Computed values

Q: What does r²SCAN+rVV10 give for Au3AsTe4 (space group Pmn21)?
A: The total magnetic moment per atom is 0.00 μB/atom.

Q: What does r²SCAN+rVV10 give for Ba2Ca2P2O (space group I4/mmm)?
A: The total magnetic moment per atom is 0.00 μB/atom.

Q: What does r²SCAN+rVV10 give for Cs2Ba2O3 (space group R-3m)?
A: The total magnetic moment per atom is 0.00 μB/atom.

Task: estimate the HSE06 result for Sr3Fe2O5 (space group Immm).
Answer: total magnetic moment per atom 0.00 μB/atom

Task: estimate the r2SCAN result for Li2MnH4 (space group Cmmm).
Answer: total magnetic moment per atom 0.00 μB/atom

Q: What does r2SCAN give for HgAs2 (space group I4122)?
A: The total magnetic moment per atom is 0.00 μB/atom.

Q: What does r2SCAN give for NdNb2O6F (space group Imma) (remark: 4f moments left out)?
A: The total magnetic moment per atom is 0.00 μB/atom.

Task: estimate the r2SCAN result for ordered AgGaTe0.5S1.5 (space group C2).
Answer: total magnetic moment per atom 0.00 μB/atom